Calculated properties

Formula & Case & Method & Result \\
\hline
[SeO$_{3}$]²⁻ in aqueous solution & three-coordinate pyramidal, singlet & ωB97M-V/SMD//B3LYP-D4 with no outer waters & IAO partial charge of Se 1.62 e; mean q$_{IAO}$ per oxo ligand -1.21 e \\
[SeO$_{2}$(OH)]⁻ in aqueous solution & three-coordinate pyramidal, singlet & ωB97M-V/SMD//B3LYP-D4 with no outer waters & IAO partial charge of Se 1.70 e; mean q$_{IAO}$ per oxo ligand -1.1 e; IAO fragment charge of the hydroxido ligand -0.49 e; partial charge on the most positive H atom from intrinsic atomic orbital analysis 0.399 e \\